* −2%-strained GaN heterostructure with two AlN monolayers and then four GaN/AlN monolayer pairs, a top layer of HfN and indium in plane 4 of the channel: DFT (PBEsol) (remark: planes in order from the GaN) mean barrier height 0.987 eV, least buckling of a nitride plane 0.59 Å, depth of the electron gas 7.87 Å